Ti2Ni-type Hf2Co by DFT (r2SCAN) => formation energy -0.2 eV per atom
BaSn2Br6 [P-31m, trigonal] by DFT (r2SCAN) => formation energy -1.3 eV per atom